Computed values

[r²SCAN] Au₆Zn₈In in R3̄: bare Drude plasma energy = 6.36 eV, minimum principal-axis bare plasma energy ħω_p,min = 6.14 eV, position of the lowest plasmon resonance = 10.67 eV, negative of the ratio of the real to the imaginary part of the permittivity at 633 nm = 0.65, αs (opaque sample) = 29 %, T_vis of a 10 nm film = 25 %
[r²SCAN] Sc₄Ir₃Zn in R3̄m: bare Drude plasma energy = 3.90 eV, minimum principal-axis bare plasma energy ħω_p,min = 3.77 eV, position of the lowest plasmon resonance = 13.36 eV, negative of the ratio of the real to the imaginary part of the permittivity at 633 nm = 0.51, αs (opaque sample) = 41 %, T_vis of a 10 nm film = 37 %